compound; symmetry; system; method; result
GdGa; Cmcm; gadolinium-155 Mössbauer spectra; r²SCAN; "δ(Gd) relative to the SmPd₃ source 0.40 mm/s; Gd quadrupole interaction eQV_zz 1.09 mm/s; gadolinium electric field gradient (V_zz) 2.49 ×10²¹ V/m²; asymmetry parameter of the electric field gradient at Gd 0.60"
Pd9In2Sn; P4/mmm; -; r²SCAN; average interband dielectric loss factor ε″ over the 800–2500 nm band 30